MgTiO2 (space group R-3m)
functional: DFT-r2SCAN
ρ: 4.53 g/cc
energy relative to competing phases: 172 meV atom⁻¹
E_coh per atom: 5.74 eV atom⁻¹
density of states at the Fermi level: 0.21 per eV per atom

Y9C (space group C222_1, #20)
functional: DFT-r2SCAN
ρ: 4.39 g/cc
energy relative to competing phases: 26 meV atom⁻¹
E_coh per atom: 4.57 eV atom⁻¹
density of states at the Fermi level: 0.54 per eV per atom